Computed values

ZnCo4Se8 [F-43m]
functional: DFT-r2SCAN
Re(ε) at 633 nm: 6.1
imaginary relative permittivity (2nk) at 633 nm: 14

Zr3Cu3Al2 [P-62m]
functional: DFT-r2SCAN
Re(ε) at 633 nm: 5.5
imaginary relative permittivity (2nk) at 633 nm: 21

Zr6InSb2 [P-62m]
functional: DFT-r2SCAN
Re(ε) at 633 nm: -5.5
imaginary relative permittivity (2nk) at 633 nm: 20

IrCuAg [P4/nmm]
functional: DFT-r2SCAN
Re(ε) at 633 nm: -16
imaginary relative permittivity (2nk) at 633 nm: 27

Sr2Pd5Cu2Sb [P4/mbm]
functional: DFT-r2SCAN
Re(ε) at 633 nm: 0.80
imaginary relative permittivity (2nk) at 633 nm: 24

ZrNiSb [P-6m2]
functional: DFT-r2SCAN
Re(ε) at 633 nm: 8.8
imaginary relative permittivity (2nk) at 633 nm: 17

IrIn6Sb2 [P-62m]
functional: r2SCAN+rVV10
Re(ε) at 633 nm: -12
imaginary relative permittivity (2nk) at 633 nm: 32

CaFeSi [P4/nmm]
functional: DFT-r2SCAN
Re(ε) at 633 nm: 1.3
imaginary relative permittivity (2nk) at 633 nm: 19